Simulation summary

orthorhombic Al₃In₃P₃Sb₂As (space group Amm2) by PET-MAD-S 1.6 (machine-learned potential) → shear modulus (Hill average) 31.58 GPa, Young's modulus (Hill average) 80.44 GPa, highest zone-centre vibration of the computed cell 412.3 cm⁻¹, energy relative to the Pmm2 order -7.194 meV/atom, Poisson's ratio (Hill average) 0.274, Vickers hardness (empirical estimate) 4.768 GPa
tetragonal Ni-Al compound NiAl₂ (space group I4/mmm), +0.5% biaxial strain parallel to (001) by RPBE → density of states within about 0.2 eV of the Fermi level 0.264 states/eV per atom, mean Fermi velocity 8.089 10⁵ m/s, energy relative to the unstrained cell 0.700 meV/atom, mean in-plane stress, positive in tension 1.012 GPa